Computed values

| formula | space group | case | functional | result |
|---|---|---|---|---|
| ThCuPO | P4/nmm | +2% biaxial strain in the (110) plane, other dimensions held | PBEsol | density of states within about 0.2 eV of the Fermi energy 0.055 states/eV per atom; E_strain 12.00 meV atom⁻¹; direction-averaged in-plane stress σip (positive for tension) 6.191 GPa |
| Y2CuGe6 | Amm2 | +2% uniaxial strain along [010], other dimensions held | r2SCAN | density of states within about 0.2 eV of the Fermi energy 0.233 states/eV per atom; E_strain 3.407 meV atom⁻¹; uniaxial stress (+ tensile, − compressive) 2.991 GPa |
| Co2NbSi | Fm-3m | - | PBEsol | density of states within about 0.2 eV of the Fermi energy 1.126 states/eV per atom; average vF 1.840 10⁵ m/s; spin polarisation near the Fermi level -61.11 %; largest local spin magnetic moment μ_spin 0.776 μ_B |
| Hf3Ge2 | P4/mbm | ε_biax = -3.6% in the (001) plane, all other strains zero | HSEsol+SOC | density of states within about 0.2 eV of the Fermi energy 0.461 states/eV per atom |